ZrTi$_{2}$Pt$_{9}$ intermetallic (space group P4/mmm) by DFT (r2SCAN) (remark: doubtful: the average over energy may be far from the value at the Fermi level itself, and can even change the other way) → density of states within about 0.4 eV of the Fermi energy 0.505 states/eV per atom